Computed values

Within DD-r2SCAN, the (Hᵢ + Ga_Al) complex in alpha-Al₂O₃ (R-3c, No. 167) (net spin moment: 1 μB for charge 0, 0 μB for charge -1) (remark: one charge is never the lowest (negative U); such values missed their lab check) is found to have a vertical PL energy, conduction band electron captured by the defect at q = 0 of 1.98 eV, an E_abs for electron photoemission to the conduction band from q = -1 (vertical) of 6.81 eV, a vertical PL energy, valence band hole captured by the defect at q = -1 of 3.34 eV and an optical ionization energy (vertical) for hole detrapping from charge 0 of 8.17 eV.
Within PBEsol on HSE06 geometries, the (Zr_Ga + Li_Ga) complex in monoclinic Ga₂O₃ (charge +1, spin 1, on the Ga site with 4 O at a mean 1.84 Å and the Ga site with 6 O at a mean 2.00 Å, about C1 symmetry, nucleus: O with 3 Ga at 1.86 to 2.00 Å, 4.95 Å from the atom with the most spin) is found to have a ¹⁷O isotropic hyperfine coupling constant of -11.2 MHz, a uniaxial hyperfine constant b of the oxygen-17 nucleus (A∥ = a + 2b) of -14.6 MHz, an eQV_zz/h at the ¹⁷O nucleus of 2.77 MHz and a spin density integrated over the atom's Voronoi cell of 0.181 electrons.
Within rev-vdW-DF2 on r2SCAN+rVV10 geometries, the reaction Se-Se + CH3OH → Se-OCH3 + H-Se of one molecule with one Se-Se bond in GeSe₂ glass (at one typical 2.35 Å bond, attacked Se bonded to 1 Se and 1 Ge, leaving Se bonded to 1 Se and 1 Ge at 100° to the bond) (remark: not checked against measurements; a learned potential made the glass) is found to have an energy of the unreacted molecule adjacent to the bond vs. the isolated molecule and guest-free glass of -0.42 eV.
Within harmonic transition-state theory on rev-vdW-DF2, the reaction (CH3)2NNH2* → CH3N(CH2)NH2* + H* on Rh(111) precovered with 1.9 acac per nm² (1.57 nm² cell, acac: acetylacetonate) (remark: this method missed its lab check on clean surfaces' barriers; the barrier may be too high, as the path starts above the reactants' lowest state; any barrier to entering the layer is left out; may be too fast, as any rise to the separated fragments isn't counted) is found to have a common logarithm of the reaction probability per surface collision from the gas phase at 300 °C, layer blocking not included of 0.0.
F on N's site with added H near the interface of Si3N4 on the polar faces of GaN (6.1 Å into the GaN from interface 1, the Ga face, (0001), of GaN against Si3N4) was studied in HISS (remark: one site in one model; a metastable level in HSE06; the same calculation in HSE06 missed its lab check), where its defect transition level (+3/+2) above EV of GaN equals 2.95 eV and its defect transition level (+2/+1) above EV of GaN equals 1.15 eV.
Within r2SCAN+rVV10 with HSE06 band edges, a Liᵢ center in triclinic Ge₄SSe₃ (P-1, No. 2) (atomically ordered alloy) (remark: a lower state may be missing) is found to have a most positive stable charge state of 1 e and a lower end of the stable charge-state range of 0.00 e.
An O atom (bonded to 2 Ga and 1 Zn; 2.77 Å from the defect) at interstitial H (charge -1; as H on metal; nearest metals Zn at 1.7 Å, Zn at 1.7 Å, Ga at 2.6 Å, Ga at 3.0 Å and Zn at 3.4 Å) in amorphous GaZnO_x (Ga/Zn = 1/1) was studied in LAK on r2SCAN geometries (remark: such values missed their lab check; a learned potential made the glass; the structure isn't a minimum in HSE06; usually not the lowest form at this charge), where its ¹⁷O QCC (C_Q) equals 4.81 MHz.
The band of the Si-H stretch of SiH bonded to two Ge and Si (one mode per cell) at the reacting site after the step PH3(g) → PH2* + H* (at the two atoms of one dimer (bare Si and bare Si)) on clean Si₀.₂₅Ge₀.₇₅(001) (2 × 1) (computational cell 2.5 nm² in area) was studied in PBEsol (remark: the product may have lower forms), where its ν̃_harm equals 2092 cm⁻¹.